tetragonal Pd₂Pt₃ in #139 by r²SCAN -> unscreened Drude plasma frequency ħω_p 7.19 eV, smallest principal Drude plasma energy ħω_p 6.85 eV, −ε′/ε″ (633 nm) 1.1, solar absorptance α_s (opaque) 21 %, visible light transmission (VLT) through a 10 nm film 19 %, hyperbolic window width 0.00 eV
cubic Ru₃Sn₇ in #229 by r²SCAN -> unscreened Drude plasma frequency ħω_p 2.79 eV, lowest plasmon energy 16.76 eV, solar absorptance α_s (opaque) 49 %, visible light transmission (VLT) through a 10 nm film 26 %, mean imaginary part of the interband dielectric function from 800 to 2500 nm 31
ZrZn3 in P63/mmc by r²SCAN -> unscreened Drude plasma frequency ħω_p 4.22 eV, smallest principal Drude plasma energy ħω_p 4.02 eV, lowest plasmon energy 14.92 eV, −ε′/ε″ (633 nm) 0.03, solar absorptance α_s (opaque) 44 %, visible light transmission (VLT) through a 10 nm film 28 %
LaScCu10 in Pmmm by r²SCAN -> unscreened Drude plasma frequency ħω_p 4.75 eV, smallest principal Drude plasma energy ħω_p 3.66 eV, lowest plasmon energy 8.44 eV, −ε′/ε″ (633 nm) 0.46, solar absorptance α_s (opaque) 32 %, visible light transmission (VLT) through a 10 nm film 36 %
tetragonal Ba₂Ni in #136 by r²SCAN -> unscreened Drude plasma frequency ħω_p 1.99 eV, smallest principal Drude plasma energy ħω_p 1.93 eV, lowest plasmon energy 7.63 eV, −ε′/ε″ (633 nm) 0.33, solar absorptance α_s (opaque) 46 %, visible light transmission (VLT) through a 10 nm film 36 %
tetragonal GaTe₄Zn₂ in #121 by r²SCAN+rVV10 -> unscreened Drude plasma frequency ħω_p 3.04 eV, smallest principal Drude plasma energy ħω_p 2.95 eV, lowest plasmon energy 15.28 eV, solar absorptance α_s (opaque) 69 %, visible light transmission (VLT) through a 10 nm film 79 %, hyperbolic window width 0.00 eV
BaAg4Si2 in Cmmm by r²SCAN -> unscreened Drude plasma frequency ħω_p 5.32 eV, smallest principal Drude plasma energy ħω_p 4.66 eV, lowest plasmon energy 9.80 eV, −ε′/ε″ (633 nm) 0.11, solar absorptance α_s (opaque) 42 %, visible light transmission (VLT) through a 10 nm film 36 %
tetragonal Ge₃Pt₄SnY₂ in #115 by r²SCAN -> unscreened Drude plasma frequency ħω_p 4.65 eV, smallest principal Drude plasma energy ħω_p 4.54 eV, lowest plasmon energy 15.64 eV, −ε′/ε″ (633 nm) 0.28, solar absorptance α_s (opaque) 45 %, visible light transmission (VLT) through a 10 nm film 35 %
Ir2Cu in P-3m1 by r²SCAN -> unscreened Drude plasma frequency ħω_p 7.50 eV, smallest principal Drude plasma energy ħω_p 7.12 eV, −ε′/ε″ (633 nm) 0.74, solar absorptance α_s (opaque) 24 %, visible light transmission (VLT) through a 10 nm film 15 %, hyperbolic window width 0.00 eV
Ac2Pt3GaSi4 in P-4m2 by r²SCAN -> unscreened Drude plasma frequency ħω_p 4.44 eV, smallest principal Drude plasma energy ħω_p 2.19 eV, lowest plasmon energy 14.96 eV, solar absorptance α_s (opaque) 44 %, visible light transmission (VLT) through a 10 nm film 31 %, hyperbolic window width 0.00 eV
orthorhombic Ag₆LaSn₆ in #71 by r²SCAN -> unscreened Drude plasma frequency ħω_p 4.77 eV, smallest principal Drude plasma energy ħω_p 4.23 eV, lowest plasmon energy 11.85 eV, −ε′/ε″ (633 nm) 0.50, solar absorptance α_s (opaque) 30 %, visible light transmission (VLT) through a 10 nm film 20 %
rhombohedral Au₃CuMg₄ in #166 by r²SCAN -> unscreened Drude plasma frequency ħω_p 8.17 eV, smallest principal Drude plasma energy ħω_p 7.91 eV, lowest plasmon energy 8.03 eV, −ε′/ε″ (633 nm) 2.0, solar absorptance α_s (opaque) 15 %, visible light transmission (VLT) through a 10 nm film 24 %